Relaxed structures from a DFT study of these cases, among others:
- the reaction HF(g) → HF(surface, split or whole) on initially bare GaAs(110), after adsorbing 0.7 HF per nm²
- the removal of one surface atom as GaF(g) on initially bare GaAs(110), after adsorbing 0.7 HF per nm²
- the removal of one surface atom as Ga(g) on bare GaAs(110)
- the reaction HF(g) → HF(surface, split or whole) on initially bare GaAs(110), after adsorbing 2.2 HF per nm²
- the removal of one surface atom as GaF(g) on initially bare GaAs(110), after adsorbing 2.2 HF per nm²
- the removal of one surface atom as GaF3(g) on initially bare GaAs(110), after adsorbing 2.2 HF per nm²
- the removal of one surface atom as AsF3(g) on initially bare GaAs(110), after adsorbing 2.2 HF per nm²
- the reaction HF(g) → HF(surface, split or whole) on initially bare GaAs(110), after adsorbing 4.4 HF per nm²

They can include metastable forms and reference structures, such as a clean host or a free molecule. Learned potentials proposed many of the starting structures, and made any amorphous part.

The surface at one coverage (As30FGa30H), relaxed in r2SCAN+rVV10 with the first 24 atoms held:
62
Lattice="11.9803 0 0 0 11.2952 0 0 0 28" pbc="T T F"
As 1.997 1.584 2
As 5.99 1.583 2.001
As 9.984 1.584 2
As 1.997 7.231 2
As 5.99 7.231 2
As 9.984 7.231 2
Ga 0 0.397 2.671
Ga 3.993 0.396 2.671
Ga 7.987 0.396 2.671
Ga 0 6.044 2.671
Ga 3.993 6.044 2.671
Ga 7.987 6.044 2.671
Ga 1.996 2.787 4.159
Ga 5.99 2.787 4.159
Ga 9.984 2.787 4.159
As 0 4.211 4.239
As 3.993 4.21 4.239
As 7.987 4.21 4.239
Ga 1.997 8.434 4.158
Ga 5.99 8.434 4.159
Ga 9.984 8.434 4.158
As 0 9.858 4.238
As 3.993 9.858 4.238
As 7.987 9.858 4.238
Ga 4.002 0.003 6.225
As 1.99 1.413 6.204
As 5.996 1.429 6.232
As 9.984 1.433 6.23
Ga 7.989 5.635 6.234
Ga 3.996 5.656 6.23
Ga 11.975 5.653 6.234
As 1.996 7.087 6.239
As 6 7.076 6.225
As 9.975 7.079 6.228
Ga 7.994 11.289 6.24
Ga 11.963 11.284 6.242
Ga 1.987 2.85 8.187
As 4.003 4.22 8.228
As 8.001 4.198 8.227
As 11.957 4.224 8.239
As 4.001 9.829 8.198
As 7.999 9.871 8.245
As 11.967 9.889 8.227
Ga 9.988 2.746 8.324
Ga 5.996 2.791 8.294
Ga 1.957 8.443 8.32
Ga 6.014 8.426 8.293
Ga 10.002 8.435 8.297
Ga 4.166 0.316 9.784
Ga 8.015 0.406 9.832
Ga 7.997 6.044 9.783
Ga 3.983 6.069 9.786
Ga 11.975 6.072 9.808
As 1.969 1.3 10.105
Ga 11.761 0.024 10.199
As 6.022 1.615 10.492
As 9.966 1.624 10.502
As 5.996 7.23 10.451
As 1.997 7.25 10.482
As 9.974 7.25 10.468
H 2.138 2.25 11.266
F 11.947 10.241 11.596

The surface at one coverage (As30F3Ga30H3), relaxed in r2SCAN+rVV10 with the first 24 atoms held:
66
Lattice="11.9803 0 0 0 11.2952 0 0 0 28" pbc="T T F"
As 1.997 1.584 2
As 5.99 1.583 2.001
As 9.984 1.584 2
As 1.997 7.231 2
As 5.99 7.231 2
As 9.984 7.231 2
Ga 0 0.397 2.671
Ga 3.993 0.396 2.671
Ga 7.987 0.396 2.671
Ga 0 6.044 2.671
Ga 3.993 6.044 2.671
Ga 7.987 6.044 2.671
Ga 1.996 2.787 4.159
Ga 5.99 2.787 4.159
Ga 9.984 2.787 4.159
As 0 4.211 4.239
As 3.993 4.21 4.239
As 7.987 4.21 4.239
Ga 1.997 8.434 4.158
Ga 5.99 8.434 4.159
Ga 9.984 8.434 4.158
As 0 9.858 4.238
As 3.993 9.858 4.238
As 7.987 9.858 4.238
As 1.999 1.428 6.231
As 5.983 1.409 6.205
As 9.989 1.423 6.218
Ga 0.015 5.641 6.233
Ga 3.993 5.636 6.242
Ga 7.974 5.663 6.224
As 2.002 7.072 6.227
As 5.977 7.084 6.234
As 9.992 7.063 6.208
Ga 0.012 11.287 6.244
Ga 3.979 11.279 6.242
Ga 7.989 11.288 6.244
Ga 9.944 2.837 8.226
Ga 6.021 2.866 8.169
As 0.02 4.187 8.229
As 7.988 4.283 8.217
Ga 9.992 8.49 8.202
As 3.992 9.823 8.229
As 0.007 9.898 8.231
As 7.973 9.858 8.216
Ga 2.009 2.733 8.325
As 3.982 4.213 8.251
Ga 1.96 8.43 8.287
Ga 6.017 8.381 8.343
Ga 3.815 0.308 9.833
Ga 0.162 5.991 9.814
Ga 4.017 6.063 9.824
As 5.997 1.342 10.115
Ga 0.154 0.046 10.212
As 10.015 1.344 10.16
Ga 7.779 5.698 10.212
As 9.954 6.978 10.154
Ga 8.026 11.241 10.212
As 1.981 1.623 10.531
As 2.035 7.279 10.496
As 5.966 7.272 10.527
H 5.915 2.263 11.303
H 9.925 2.265 11.348
H 10.122 7.958 11.286
F 7.916 4.463 11.495
F 0.02 10.165 11.541
F 7.978 10.185 11.628

The surface at one coverage (As30F6Ga30H6), relaxed in r2SCAN+rVV10 with the first 24 atoms held:
72
Lattice="11.9803 0 0 0 11.2952 0 0 0 28" pbc="T T F"
As 1.997 1.584 2
As 5.99 1.583 2.001
As 9.984 1.584 2
As 1.997 7.231 2
As 5.99 7.231 2
As 9.984 7.231 2
Ga 0 0.397 2.671
Ga 3.993 0.396 2.671
Ga 7.987 0.396 2.671
Ga 0 6.044 2.671
Ga 3.993 6.044 2.671
Ga 7.987 6.044 2.671
Ga 1.996 2.787 4.159
Ga 5.99 2.787 4.159
Ga 9.984 2.787 4.159
As 0 4.211 4.239
As 3.993 4.21 4.239
As 7.987 4.21 4.239
Ga 1.997 8.434 4.158
Ga 5.99 8.434 4.159
Ga 9.984 8.434 4.158
As 0 9.858 4.238
As 3.993 9.858 4.238
As 7.987 9.858 4.238
As 1.997 1.413 6.213
As 5.99 1.413 6.213
As 9.984 1.413 6.213
Ga 0 5.637 6.243
Ga 3.993 5.636 6.243
Ga 7.987 5.636 6.243
As 1.997 7.06 6.213
As 5.99 7.06 6.213
As 9.983 7.06 6.213
Ga 0 11.284 6.243
Ga 3.993 11.284 6.243
Ga 7.987 11.284 6.243
Ga 1.997 2.82 8.215
Ga 5.99 2.82 8.215
Ga 9.984 2.82 8.215
As 0 4.229 8.228
As 3.993 4.229 8.228
As 7.987 4.229 8.228
Ga 1.997 8.467 8.215
Ga 5.99 8.467 8.215
Ga 9.984 8.467 8.215
As 0 9.876 8.228
As 3.993 9.876 8.228
As 7.987 9.876 8.228
As 1.996 1.36 10.194
As 5.99 1.36 10.194
As 9.983 1.36 10.194
Ga 0 5.612 10.243
Ga 3.993 5.612 10.243
Ga 7.986 5.612 10.243
As 1.996 7.008 10.194
As 5.99 7.008 10.194
As 9.983 7.007 10.194
Ga 0 11.26 10.243
Ga 3.993 11.26 10.243
Ga 7.987 11.26 10.243
H 1.996 2.283 11.381
H 5.99 2.283 11.381
H 9.983 2.283 11.381
H 1.996 7.931 11.381
H 5.989 7.931 11.381
H 9.983 7.931 11.381
F 0 4.419 11.553
F 3.994 4.419 11.553
F 7.987 4.419 11.553
F 0 10.066 11.553
F 3.994 10.066 11.553
F 7.987 10.066 11.553

The surface at one coverage (As30F9Ga30H9), relaxed in r2SCAN+rVV10 with the first 24 atoms held:
78
Lattice="11.9803 0 0 0 11.2952 0 0 0 28" pbc="T T F"
As 1.997 1.584 2
As 5.99 1.583 2.001
As 9.984 1.584 2
As 1.997 7.231 2
As 5.99 7.231 2
As 9.984 7.231 2
Ga 0 0.397 2.671
Ga 3.993 0.396 2.671
Ga 7.987 0.396 2.671
Ga 0 6.044 2.671
Ga 3.993 6.044 2.671
Ga 7.987 6.044 2.671
Ga 1.996 2.787 4.159
Ga 5.99 2.787 4.159
Ga 9.984 2.787 4.159
As 0 4.211 4.239
As 3.993 4.21 4.239
As 7.987 4.21 4.239
Ga 1.997 8.434 4.158
Ga 5.99 8.434 4.159
Ga 9.984 8.434 4.158
As 0 9.858 4.238
As 3.993 9.858 4.238
As 7.987 9.858 4.238
Ga 7.982 0.001 6.23
As 2.003 1.419 6.219
As 5.981 1.421 6.216
As 9.986 1.41 6.205
Ga 7.988 5.635 6.239
As 5.982 7.044 6.205
As 9.99 7.048 6.207
As 2 7.055 6.215
Ga 0.004 11.288 6.241
Ga 0.004 5.624 6.256
Ga 3.989 5.614 6.269
Ga 3.995 11.278 6.256
Ga 2.012 2.812 8.236
Ga 5.988 2.825 8.226
Ga 9.972 2.784 8.224
As 7.995 4.215 8.215
As 11.973 4.196 8.247
Ga 1.984 8.496 8.191
Ga 5.996 8.456 8.194
Ga 9.993 8.47 8.192
As 7.988 9.853 8.18
As 11.971 9.897 8.231
As 3.995 4.251 8.308
As 4.003 9.875 8.256
As 1.988 1.338 10.198
As 6.032 1.341 10.182
As 9.956 1.315 10.195
Ga 8 5.59 10.223
Ga 11.97 5.656 10.195
As 6.038 7.023 10.187
As 9.969 7.021 10.179
As 1.961 7.056 10.171
Ga 7.985 11.196 10.199
Ga 4.008 0.013 10.256
Ga 3.99 5.736 10.3
Ga 11.972 11.255 10.284
H 2.009 2.212 11.412
H 6.095 2.218 11.397
H 9.873 2.21 11.395
H 6.124 7.942 11.369
H 9.986 7.925 11.379
H 1.857 7.956 11.366
F 8.007 4.399 11.535
F 0.013 9.993 11.524
F 7.953 9.978 11.488
F 4.02 10.162 11.646
F 0.028 4.612 11.666
F 3.943 4.628 11.714
H 3.996 8.751 12.336
H 4.024 3.214 12.386
H 11.953 3.208 12.362
F 4.058 2.302 12.637
F 11.931 2.302 12.639
F 3.985 7.84 12.598

The surface at one coverage (As30F12Ga30H12), relaxed in r2SCAN+rVV10 with the first 24 atoms held:
84
Lattice="11.9803 0 0 0 11.2952 0 0 0 28" pbc="T T F"
As 1.997 1.584 2
As 5.99 1.583 2.001
As 9.984 1.584 2
As 1.997 7.231 2
As 5.99 7.231 2
As 9.984 7.231 2
Ga 0 0.397 2.671
Ga 3.993 0.396 2.671
Ga 7.987 0.396 2.671
Ga 0 6.044 2.671
Ga 3.993 6.044 2.671
Ga 7.987 6.044 2.671
Ga 1.996 2.787 4.159
Ga 5.99 2.787 4.159
Ga 9.984 2.787 4.159
As 0 4.211 4.239
As 3.993 4.21 4.239
As 7.987 4.21 4.239
Ga 1.997 8.434 4.158
Ga 5.99 8.434 4.159
Ga 9.984 8.434 4.158
As 0 9.858 4.238
As 3.993 9.858 4.238
As 7.987 9.858 4.238
Ga 11.964 0.004 6.237
As 2 1.417 6.217
As 5.999 1.403 6.207
As 9.977 1.436 6.237
Ga 4.012 5.649 6.233
As 9.976 7.049 6.209
As 1.99 7.051 6.19
As 5.998 7.08 6.234
Ga 4 11.286 6.244
Ga 8.003 11.275 6.246
Ga 7.97 5.625 6.25
Ga 11.971 5.627 6.25
Ga 5.98 2.822 8.197
Ga 2.005 2.859 8.2
As 7.988 4.209 8.241
As 11.958 4.211 8.239
As 4.01 4.253 8.229
Ga 1.996 8.482 8.162
Ga 9.992 8.467 8.201
As 4.018 9.839 8.208
As 7.981 9.846 8.228
As 11.974 9.888 8.227
Ga 9.975 2.745 8.334
Ga 5.998 8.367 8.344
Ga 8.17 0.146 10.046
Ga 11.792 0.169 10.085
As 5.994 1.285 10.146
As 1.96 1.358 10.146
Ga 4.184 5.817 10.112
Ga 7.802 5.789 10.086
As 2.05 7.001 10.098
Ga 0.028 5.665 10.193
As 9.961 6.967 10.164
Ga 3.944 11.245 10.177
As 9.965 1.662 10.525
As 6.005 7.312 10.548
H 2.077 7.94 11.259
H 1.98 2.248 11.36
H 6.012 2.164 11.367
F 4.202 4.361 11.429
H 9.979 7.847 11.382
F 7.833 4.59 11.601
F 3.826 10.172 11.64
F 8.124 10.229 11.603
F 11.859 10.244 11.553
F 0.14 4.584 11.654
H 5.028 4.405 12.185
H 9.019 10.136 12.227
H 6.885 4.504 12.286
H 10.907 10.112 12.278
H 2.793 9.691 12.663
H 1.105 4.763 12.762
F 5.957 4.393 12.882
F 3.543 6.556 12.877
F 0.272 7.659 12.858
F 10.008 10.009 12.874
H 0.941 8.295 13.058
H 2.879 5.933 13.153
F 2.115 9.419 13.282
F 1.81 4.821 13.419
